Compound	Space group	Theory	Bulk modulus B0 [GPa]
RbAgH3	I4/mmm	r²SCAN+rVV10	19